Calculated properties

Task: estimate the r²SCAN+rVV10 result for the ScTe(101̄1)/tetragonal MoO₂(100) interface.
Answer: work of separation 2.72 J/m², shortest distance across 1.93 Å and contact potential -2.76 eV

Q: What does r²SCAN+rVV10 give for Fm-3m TaN(100) on Im-3m W(100)?
A: The work of separation is 6.82 J/m², the shortest distance across is 2.12 Å and the contact potential is -1.07 eV.